DFT results

CH$_{3}$CH(CH$_{3}$)OH* → CH$_{3}$C(CH$_{3}$)OH* + H* on EtCp-precovered Ir(111) (1.9 EtCp/nm²), simulation cell of 1.61 nm² in the surface plane; harmonic transition-state theory on rev-vdW-DF2 (remark: this method missed its lab check on clean surfaces' barriers; any barrier to entering the layer is left out; may be too fast, as any rise to the separated fragments isn't counted); log10(s$_{r}$) at 300 °C, with s$_{r}$ the reactive sticking coefficient without blocking by the layer: -3.8